DFT results

## clean (001)-oriented monoclinic HfO₂ surface, surface Hf atom (bonded to 5 O, and to F of the adsorbate; 0.9 Å below the adsorbate-free surface's top heavy atom; Hf-O 1.92 to 2.41 Å, Hf-adsorbate F 2.08 Å) beside reacted hexafluorobutadiene (split into C4F4 (on Hf and O) and 2 × F (on Hf)), coverage 0.95 per nm²
r²SCAN ΔSCF on r²SCAN+rVV10 geometries results
remark: its lab check passed, but had no case like this; the surface is metastable, as it has a lower form; other products may be lower; less sure for a transition metal in a compound
XPS chemical shift of Hf 4f7/2 from the substrate component: 0.32 eV
initial-state component of the Hf 4f7/2 binding energy shift with respect to the substrate line: 0.06 eV
Hf 4f7/2 final-state shift vs. the substrate line: 0.26 eV